Computed values

crystal & system & method & remark & saddle-point energy relative to the neutral site and a free H atom [eV] \\
\hline
intact Si–O bond near the amorphous Al$_2$O$_3$/amorphous SiO$_2$ interface & 0.4 Å into the amorphous Al2O3 from interface 1, total charge 0, reaction: among the atoms of Si-O + a free H atom, a step that breaks Al-O, Al-O and Al-O and forms Al-O and O-H & hybrid DFT (HSE06) & one path at one site in one model; a more direct path may be much lower; not checked against measurements & 1.70 \\